Calculated properties

formula  symmetry  system  functional  remark  ΔH_f (E_F = E_VBM + E_g/2) [eV]
monoclinic bismuth titanate  -  oxygen-site nitrogen, 2a site (0.36, 0.48, 1.0), most favorable growth conditions for the defect  r2SCAN with HSE06 band edges  -  2.74
Cu2MgGeTe4  I-42m  Al on Mg's site, in the growth that favours it most  r2SCAN+rVV10 with HSE06 band edges  -  0.33
monoclinic BiInTeS2  P21/m  sulfur-site fluorine, 2e site at (0.9, 0.25, 0.57), most favorable growth conditions for the defect  r2SCAN+rVV10 with HSE06 band edges  -  -0.08
tetragonal HgZnSe2  I-42d  selenium-site nitrogen, Δμ at the growth limit of lowest defect ΔH_f  r2SCAN+rVV10 with HSE06 band edges  -  3.43
triclinic prilocaine  P-1  oxygen-site fluorine, chemical potential limit: equilibrium with host decomposition phases  r2SCAN+rVV10 with HSE06 band edges  -  2.98
Ca2BiF  P21/c  F vacancy, in the growth that favours it most  r2SCAN+rVV10 with HSE06 band edges  -  0.54
monoclinic Mg6SeS5  C2/m  vacant selenium site, Δμ at the growth limit of lowest defect ΔH_f  r2SCAN with HSE06 band edges  -  0.30
SiC  P63mc  B on Si's site, site 2b at 1/3 2/3 0.06, in the growth that favours it most  r2SCAN with HSE06 band edges  further charges may be stable  1.51
cubic SiAs4Se8  F-43m  selenium-site fluorine, 16e site at (0.12, 0.12, 0.12), most favorable growth conditions for the defect  r2SCAN+rVV10 with HSE06 band edges  -  0.51
Sr2CaBN3  P4/mmm  Li on Sr's site, in the growth that favours it most  r2SCAN with HSE06 band edges  further charges may be stable  0.98
cubic Tl3VSe4  I-43m  thallium-site cerium, Δμ at the growth limit of lowest defect ΔH_f  r2SCAN+rVV10 with HSE06 band edges  -  1.34
Ga2GeTe  I-42d  interstitial Te, in the growth that favours it most  r2SCAN+rVV10 with HSE06 band edges  further charges may be stable  3.17
trigonal CdZn4S5  P3m1  cadmium-site indium, 1a site (0, 0, 0), most favorable growth conditions for the defect  r2SCAN with HSE06 band edges  further charges may be stable  -0.28
monoclinic Cu2ZrTe3  C2/m  tellurium-site iodine, 4i site at (0.42, 0, 0.64), under the growth conditions most favorable for the defect  r2SCAN+rVV10 with HSE06 band edges  -  0.96
orthorhombic BaNdGaO4  P212121  vacant oxygen site, 4a site (0.24, 0.45, 0.3), most favorable growth conditions for the defect  r2SCAN with HSE06 band edges  further charges may be stable  0.30
monoclinic barium disilicate  -  interstitial hydrogen atom, Δμ at the growth limit of lowest defect ΔH_f  r2SCAN with HSE06 band edges  -  0.98